r2SCAN+D3(BJ)-ATM gives Cs3KPt2H4 [P-4m2] a hole eff. mass (directional harmonic avg.) of 4.329 m_0.
r2SCAN gives rhombohedral Bi2Zr3 [R-3m] (with the lattice vectors of Ti3Bi2) a wavenumber of the lowest-lying optical phonon at the Brillouin zone centre (negative if imaginary) of 61.46 cm-1.
r2SCAN predicts that A15 AuNb3 ((110) biaxial strain, ε_∥ = +1%, ε_⊥ = 0) has a ⟨d_NN⟩ of 2.699 Å, a distance from niobium to the closest atom in its first coordination shell of 2.617 Å and a distance from niobium to the furthest atom in its first coordination sphere of 3.229 Å.
mBEEF gives tetragonal PdBaSi3 [I4mm] a mean density of states in a window of roughly ±0.2 eV centred on E_F of 0.379 states/eV per atom.
r2SCAN predicts that trigonal ZnMg2SSe2 [P3m1] (with the lattice vectors of Cd2ZnSSe2) has a ⟨d_NN⟩ of 2.520 Å and a ⟨d⟩ from the Mg site to its 4 NNs of 2.581 Å.
HSE06 predicts that tetragonal CdRu2Hf [P4/mmm] has a ΔH_f of -0.28 eV atom⁻¹.
PBEsol gives Zr2MoPt [Fm-3m] a mean density of states in a window of roughly ±0.2 eV centred on E_F of 0.435 states/eV per atom, a mean carrier speed at the Fermi energy of 4.403 10⁵ m/s, a G_VRH of 75.78 GPa, an E_VRH of 199.7 GPa, a C11 of 290.9 GPa and a C12 of 128.0 GPa.
PBEsol gives tetragonal Sr4SSe3 [P4/mmm] (remark: doubtful) an electron effective mass of 0.38 m_0.